Q: What does r²SCAN give for calcium manganese aluminum oxide (Ca2MnAlO5) (Ima2, No. 46)?
A: The NN Al–O separation is 1.74 Å, the NN Mn–O separation is 1.91 Å and the NN Ca–O separation is 2.30 Å.

Task: estimate the r²SCAN result for anti-bixbyite zinc nitride.
Answer: NN Zn–N separation 1.99 Å